Computed values

[r2SCAN meta-GGA] UFe2B6 (Immm), neutral Fe vacancy, 27-atom cell, from the pure elements (remark: doubtful: it includes the strain energy of another functional's geometry): E_f = 2.16 eV
[PET-MAD-S 1.6 (machine-learned potential)] WRh₅ (Amm2): wavenumber of the lowest-lying optical phonon at the Brillouin zone centre (negative if imaginary) = 88.18 cm-1
[PET-OMAD-S (machine-learned potential)] Ta2TiSiC4 (P3m1): wavenumber of the lowest-lying optical phonon at the Brillouin zone centre (negative if imaginary) = 63.70 cm-1
[HISS] (100) CaAl₂Se₄ surface (I422), 7.4-Å-thick slab: conduction band minimum below the vacuum level = 2.94 eV
[HSE06 hybrid DFT] Ni7PdCu4Sn4 (Pmmm): ΔH_f = -0.14 eV atom⁻¹
[HSEsol] (010) SrSbO₂Cl surface (P2₁/m), 6.2-Å-thick slab: ionization energy = 6.00 eV
[PET-OMat-S (machine-learned potential)] Sc₂ZrAl₆ (P6/mmm), neutral Al-on-Sc antisite defect (AlSc), pure-element reservoirs, 54-atom supercell: E_f = 1.51 eV
[GW (G0W0@r²SCAN)] ZnIn₂S₂Se₂ (P1): calculated largest energy gap near the Fermi level = 2.235 eV, calculated energy separation between the highest filled and lowest empty states = 2.235 eV
[PET-OMAD-S (machine-learned potential)] Sc5Ag4Zn (P4/mmm): elastic stiffness constant C44 = 52.30 GPa, ν_H = 0.323, longitudinal acoustic velocity (polycrystalline average) = 4.510 km s⁻¹, aggregate shear-wave velocity V_S = 2.308 km s⁻¹, elastic-constant Debye temperature T_D = 288.3 K
[HSE06 hybrid DFT] Li₂MgI₄ (Cmmm): calculated largest energy gap near the Fermi level = 4.330 eV, calculated energy separation between the highest filled and lowest empty states = 4.330 eV
[PET-OMAD-S (machine-learned potential)] Ti₄Zr₂C₅ (C2/m), Na-on-Zr substitution (NaZr), 1 out of 6: substitution energy E_sub = 4.54 eV
[HSE06 hybrid DFT] Zr₂FeIn, (110) slab, slab thickness of about 9 Å, surface indexed in the ordered cell (remark: doubtful): work function φ = 4.01 eV
[HSE06 hybrid DFT] LaYPS (R3m), (11-20) surface, 6.1 Å film: mean density of states in a window of roughly ±0.2 eV centred on E_F = 0.316 states/eV per atom
[r2SCAN meta-GGA] (112̄0) LaPdCuGa surface (R3m), 6.5-Å-thick slab: mean density of states in a window of roughly ±0.2 eV centred on E_F = 0.683 states/eV per atom
[HISS] chalcopyrite copper aluminum ditelluride, Hf-on-Al substitution (HfAl), 25% Hf substitution: calculated energy separation between the highest filled and lowest empty states = 0.988 eV, total magnetic moment per cell = 1 μB, highest spin moment of any atom = 0.596 μB
[PET-OMat-S (machine-learned potential)] Ta₃Nb₄Co₆ (R3̄m) (remark: without LO-TO splitting): highest optical phonon frequency at Γ = 305 cm-1
[DFT-LDA] TaNi₂S₃ (P2₁/m), 2D form, layer count 1: work function φ = 5.54 eV
[HSE06 hybrid DFT] Ti₃Pt (Pm3̄n): mean density of states in a window of roughly ±0.4 eV centred on E_F = 0.845 states/eV per atom
[DFT (PBEsol)] Mg₄GaSn₅ (P4/mmm): ΔH_f = -0.13 eV atom⁻¹
[Stillinger-Weber (force field)] (112̄0) ordered ZnS₀.₇₅Te₀.₂₅ surface (R3m), 9.8-Å-thick slab: surface energy = 0.91 J/m²
[r²SCAN+SOC] Ba₄PoI₄ (C2/m), S-on-I substitution (SI) (5-fold site), 1 out of 12 (remark: doubtful: it includes the strain energy of another functional's geometry): substitution energy E_sub = -1.26 eV
[BEEF-vdW] SrRuCoAs2 (I-4m2), neutral Ru-on-Co antisite, 25-atom cell, from the pure elements: E_f = -0.21 eV
[r2SCAN meta-GGA] Co₄Pt₃Pd₂Ni (P4/mmm): wavenumber of the lowest-lying optical phonon at the Brillouin zone centre (negative if imaginary) = 45.49 cm-1
[r²SCAN+SOC] YRe4Si2 (P42/mnm), Pb substituting for Si, 1 in 8 (remark: doubtful: it includes the strain energy of another functional's geometry): substitution energy E_sub = 4.00 eV
[LDA+U] (110) CoAsO₄ surface (Imma), 10.0-Å-thick slab (remark: doubtful: it includes the strain energy of another functional's geometry): surface energy = 1.28 J/m²
[HSE06 hybrid DFT] (100) ordered InP₀.₄As₀.₂Sb₀.₄ surface (Imm2), 4.4-Å-thick slab: ionization energy = 5.50 eV
[DFT (PBEsol)] SrZnGa₂Sn (Imm2): mean density of states in a window of roughly ±0.2 eV centred on E_F = 0.202 states/eV per atom, VRH shear modulus G = 22.07 GPa, Young's modulus E in the Hill approximation = 58.22 GPa, ν_H = 0.319, longitudinal acoustic velocity (polycrystalline average) = 3.672 km s⁻¹, aggregate shear-wave velocity V_S = 1.894 km s⁻¹
[rVV10] SbS2 (C2/m), sheet, 1 layer: cleavage energy E_cl = 0.46 J/m²
[vdW-DF2] FrCuF3 (I4/mcm), (100) surface, 9.9 Å film (remark: doubtful): work function φ = 6.54 eV
[r²SCAN+rVV10+SOC] (110) ScPtAgZn surface (F4̄3m), 9.0-Å-thick slab: surface energy = 1.36 J/m²
[r²SCAN+D3(BJ)] Zr3S2Te4 (P3m1), Bi substituting for Zr (site 2 of 3), 1 in 12: mean density of states in a window of roughly ±0.4 eV centred on E_F = 0.187 states/eV per atom
[r2SCAN meta-GGA] CaMg₁₁Pd (C2/m), neutral Mg monovacancy (VMg) (next to 1 Ca, 12 Mg and 1 Pd), 52-atom simulation cell: mean outward relaxation of the nearest neighbours around the defect = -0.015 Å, maximum displacement of a host atom from its unrelaxed position = 0.379 Å